Calculated properties

## O$_{6}$ReV (P2$_{1}$, monoclinic)
r2SCAN+rVV10 results
density: 5.83 g/cm³
energy above competing phases: 3 meV/atom
cohesive energy: 5.77 eV/atom

## Br$_{2}$CaITl (Pnma, orthorhombic)
r2SCAN+rVV10 results
density: 5.06 g/cm³
energy above competing phases: 31 meV/atom
cohesive energy: 3.43 eV/atom

## Ni2ScRuO6 (R3), transition: Curie
r2SCAN linear response results
Curie-Weiss temperature by linear response: -565 K
magnon bandwidth by linear response: 182 meV
spin-wave stiffness by linear response: 1878 meV Å²

## AsBa$_{2}$O (I4/m, tetragonal)
r2SCAN+rVV10 results
volume: 27.7 Å³ per atom

## B$_{2}$CO$_{6}$Sc (P1, triclinic)
hybrid DFT (HSE06) results
theoretical band gap: 4.76 eV

## LuAuGe (F-43m), compare: structure
PBEsol against the same structure results
energy in PBEsol above the lower structure in its try's report: 73 meV per atom

## Mn3Rh4As (Im-3m)
DFT (r2SCAN) results
energy of formation: -0.47 eV per atom

## B$_{2}$Co$_{5}$Mn$_{3}$ (P4/mbm, tetragonal)
DFT (r2SCAN) results
remark: the magnetic order is undecided
net moment: 1.26 μB per atom

## Co$_{3}$Y$_{2}$ (Cmce, orthorhombic)
DFT (PBE) results
net moment: 0.00 μB per atom

## spinel CrGeLiO$_{4}$ (Imma, orthorhombic)
hybrid DFT (HSE06) results
theoretical least direct gap: 4.95 eV

## clinopyroxene GeMgO$_{3}$ (C2/c, monoclinic)
DFT (PBE) results
density: 4.25 g/cm³
energy above competing phases: -24 meV/atom
cohesive energy: 5.04 eV/atom
observed: GeMgO3 (ilmenite, R-3): density = 4.97 g/cm³

## Ge$_{3}$O$_{11}$Pb$_{5}$ (P-6, hexagonal)
hybrid DFT (HSE06) results
theoretical band gap: 3.39 eV
observed: Ge3O11Pb5 (P3): band gap = 3.2 eV (single crystal, approximate)

## Cr$_{2}$GeNa$_{2}$O$_{6}$ (C2, monoclinic)
DFT (PBE) results
energy of formation: -1.86 eV per atom

## LaNaS$_{4}$Sn (P4$_{1}$22, tetragonal)
DFT (r2SCAN) results
volume: 26.9 Å³ per atom

## CaFeOS (P6$_{3}$mc, hexagonal)
DFT (r2SCAN) results
shear modulus: 32 GPa
Young's modulus: 85 GPa

## LuTeF7 (P-1)
r2SCAN+D4 results
net moment: 0.00 μB per atom